Q: What does PBEsol on r2SCAN geometries give for interstitial Pd (Pd_i) diffusion in Nb4N3 in I4/mmm, #139 (remark: not checked against measurements)?
A: The Em in the (001) plane is 3.35 eV, the upper bound on the migration barrier for three-dimensional diffusion is 4.18 eV and the solution energy at the highest saddle point, relative to bulk Pd is 7.24 eV.

Task: estimate the RPBE result for diffusion of the pair of substitutional P and a vacancy on Al sites along the coincidence interface of Al3Sc(111) with Ta-terminated WC-type TaN(0001) (surface cell ratio 1:4, misorientation 0°, ε1 = -1.6% and ε2 = -1.6% in TaN) (remark: the same calculation in r2SCAN missed its lab check; an idealized interface).
Answer: [10-1] migration barrier 1.02 eV, [-12-1] migration barrier 1.02 eV, minimum migration barrier over directions, relative to the bulk value -0.07 eV and migration barrier in the easiest direction minus the bulk's, plus the segregation energy -0.15 eV

Q: What does RPBE give for diffusion of the pair of substitutional B and a vacancy on Si sites along the coincidence interface of tetragonal MoSi2(110) with Ti-terminated TiN(111) (surface cell ratio 4:9, misorientation 0.1°, ε1 = 0.9% and ε2 = 0.6% in TiN) (remark: the same calculation in r2SCAN missed its lab check; an idealized interface)?
A: The [-111] migration barrier is 2.11 eV, the migration barrier in the plane, perpendicular to [-111] is 2.11 eV, the minimum migration barrier over directions, relative to the bulk value is 1.56 eV and the migration barrier in the easiest direction minus the bulk's, plus the segregation energy is -0.01 eV.

Task: estimate the r²SCAN result for Ga diffusion by exchange with a vacancy in Ru2Al3 in I4/mmm, #139 (occupying the Al lattice site, associated with a missing Al atom) (remark: not checked against measurements; an upper bound; activation energies built on it missed their lab check).
Answer: Em in the (001) plane 0.97 eV, upper bound on the migration barrier for three-dimensional diffusion 3.51 eV and highest saddle-point energy for solute jumps, relative to the most stable solute–vacancy pair 0.70 eV

Task: estimate the PBEsol on r2SCAN geometries result for interstitial Nb (Nb_i) diffusion in Ta2AlC in P6_3/mmc, #194 (remark: not checked against measurements).
Answer: Em in the (001) plane 1.19 eV, upper bound on the migration barrier for three-dimensional diffusion 6.71 eV and solution energy at the highest saddle point, relative to bulk Nb 4.04 eV

Q: What does PBEsol on r2SCAN geometries give for Rh migration by the vacancy mechanism in TiC in Fm-3m (on Ti's site, paired with a vacancy of Ti) (remark: not checked against measurements; an upper bound; a lower path may be missing; activation energies built on it missed their lab check)?
A: The barrier to long-range 3D migration is 5.54 eV and the highest saddle-point energy for solute jumps, relative to the most stable solute–vacancy pair is 4.70 eV.

Task: estimate the RPBE on r2SCAN geometries result for Pt migration by the vacancy mechanism in RuSi in Pm-3m (on Si's site, paired with a vacancy of Si) (remark: not checked against measurements; an upper bound; activation energies built on it missed their lab check).
Answer: barrier to long-range 3D migration 2.36 eV and highest saddle-point energy for solute jumps, relative to the most stable solute–vacancy pair 1.39 eV

Task: estimate the PBEsol on r2SCAN geometries result for Cd migration by the interstitial mechanism in IrSi in Pnma (axes b < a < c) (remark: not checked against measurements).
Answer: migration barrier Em (∥ [010]) 1.55 eV, barrier to long-range 3D migration 1.97 eV and solution energy at the highest saddle point, relative to bulk Cd 5.10 eV

Task: estimate the PBEsol on r2SCAN geometries result for Zr diffusion by exchange with a vacancy in IrAl in Pm-3m, #221 (occupying the Al lattice site, associated with a missing Al atom) (remark: not checked against measurements; activation energies built on it missed their lab check).
Answer: barrier to long-range 3D migration 3.14 eV and highest saddle-point energy for solute jumps, relative to the most stable solute–vacancy pair 3.14 eV

Q: What does rev-vdW-DF2 give for diffusion of the interstitial C along the coincidence interface of Al3Sc(111) with two sheets of graphene (commensurate 3:16 surface cells, θ = 30°, ε(graphene) = 1.8%, 1.8%) (remark: the same calculation in r2SCAN missed its lab check; an idealized interface)?
A: The [10-1] migration barrier is 1.45 eV, the [-12-1] migration barrier is 1.45 eV, the minimum migration barrier over directions, relative to the bulk value is -0.32 eV and the migration barrier in the easiest direction minus the bulk's, plus the segregation energy is -0.92 eV.

Task: estimate the optB86b-vdW on r2SCAN geometries result for Os diffusion by exchange with a vacancy in Ta2N in P-31m, #162 (occupying the Ta lattice site, associated with a missing Ta atom) (remark: not checked against measurements; activation energies built on it missed their lab check).
Answer: Em in the (001) plane 3.32 eV, upper bound on the migration barrier for three-dimensional diffusion 3.68 eV and highest saddle-point energy for solute jumps, relative to the most stable solute–vacancy pair 3.29 eV

Q: What does RPBE give for diffusion of the pair of substitutional P and a vacancy on Al sites along the Σ5 (310)[001] symmetric tilt grain boundary in L12 Al3Sc (remark: not checked against measurements)?
A: The [001] migration barrier is 1.62 eV, the [1-30] migration barrier is 1.77 eV, the minimum migration barrier over directions, relative to the bulk value is 0.54 eV and the migration barrier in the easiest direction minus the bulk's, plus the segregation energy is -1.27 eV.

Task: estimate the RPBE on r2SCAN geometries result for Bi migration by the vacancy mechanism in TaC in Fm-3m (on Ta's site, paired with a vacancy of Ta) (remark: not checked against measurements; a saddle isn't fully relaxed; activation energies built on it missed their lab check).
Answer: barrier to long-range 3D migration 4.77 eV and highest saddle-point energy for solute jumps, relative to the most stable solute–vacancy pair 2.59 eV

Q: What does RPBE give for in-plane diffusion of the N interstitial within the (101) twin boundary in MnP-type NiSi (remark: not checked against measurements; some host atoms leave their sites in the lowest form)?
A: The [-101] migration barrier is 1.64 eV.

Task: estimate the RPBE on r2SCAN geometries result for Pd diffusion by exchange with a vacancy in W in Pm-3n, #223 (occupying the W lattice site, associated with a missing W atom) (remark: not checked against measurements).
Answer: barrier to long-range 3D migration 3.09 eV, highest saddle-point energy for solute jumps, relative to the most stable solute–vacancy pair 2.29 eV and impurity–vacancy binding energy (positive if attractive) 0.32 eV

Q: What does HSE06 on r2SCAN geometries give for Ag migration by the vacancy mechanism in V2AlC in P63/mmc (on Al's site, paired with a vacancy of Al) (remark: not checked against measurements; a hybrid on so coarse a k-mesh is unreliable in a metal; activation energies built on it missed their lab check)?
A: The Em in the (001) plane is 0.78 eV.

Q: What does optB86b-vdW on r2SCAN geometries give for interstitial W (W_i) diffusion in TaB2 in P6/mmm, #191 (remark: not checked against measurements)?
A: The Em in the (001) plane is 2.01 eV, the upper bound on the migration barrier for three-dimensional diffusion is 3.37 eV, the solution energy at the highest saddle point, relative to bulk W is 11.97 eV, the true interstitial energy above the ground-state configuration on a host lattice site is 0.50 eV and the interstitial migration energy Em along a path that never takes a substitutional site is 2.66 eV.

Q: What does RPBE on r2SCAN geometries give for interstitial Li (Li_i) diffusion in Mo3Si in Pm-3n, #223 (remark: not checked against measurements)?
A: The barrier to long-range 3D migration is 0.41 eV and the solution energy at the highest saddle point, relative to bulk Li is 5.44 eV.

Task: estimate the RPBE result for Si_ad on Si-terminated C11b WSi2(001) (most stable termination, unreconstructed) (remark: the same calculation in r2SCAN missed its lab check on pure metals' adatoms; this ideal face wouldn't be stable in equilibrium).
Answer: saddle-point energy for migration relative to the initial site 1.04 eV

Task: estimate the RPBE result for diffusion of the pair of substitutional Ti and a vacancy on Ni sites along the Σ5 (210)[001] symmetric tilt grain boundary in CsCl-type NiAl (remark: not checked against measurements; the defect's lowest form includes an antisite, and might come apart; a path might leave an antisite behind; a lower path may exist).
Answer: [001] migration barrier 1.96 eV, [1-20] migration barrier 2.65 eV, minimum migration barrier over directions, relative to the bulk value -0.51 eV and migration barrier in the easiest direction minus the bulk's, plus the segregation energy -1.73 eV

Q: What does HSE06 give for diffusion of the Y_Al-Vac_Al complex in θ-Al2O3 in C2/m, #12 (path: the lowest for long-range travel along one line, charge -3) (remark: not checked against measurements)?
A: The activation barrier for hopping is 3.21 eV.

Q: What does r²SCAN give for diffusion of the pair of substitutional S and a vacancy on Al sites along the Σ3 (111)[1-10] symmetric tilt grain boundary in CsCl-type RhAl (remark: not checked against measurements)?
A: The [1-10] migration barrier is 1.47 eV, the [11-2] migration barrier is 1.47 eV, the minimum migration barrier over directions, relative to the bulk value is -0.64 eV and the migration barrier in the easiest direction minus the bulk's, plus the segregation energy is -2.61 eV.

Task: estimate the HSE06 result for diffusion of the Cd_Zn-Vac_Zn complex in wurtzite ZnO (path: the lowest for long-range travel, charge -2) (remark: not checked against measurements).
Answer: activation barrier for hopping 1.15 eV

Task: estimate the HSE06 on r2SCAN geometries result for interstitial Cu (Cu_i) diffusion in TaN in P-62m, #189 (remark: not checked against measurements; a hybrid on so coarse a k-mesh is unreliable in a metal).
Answer: migration barrier Em (∥ [001]) 2.12 eV